Simulation summary

r2SCAN meta-GGA gives MgTa2O3N2 in C2/m an energy of formation of -2.21 eV/atom. r2SCAN meta-GGA gives KSrF3 in R3c an energy of formation of -3.65 eV/atom.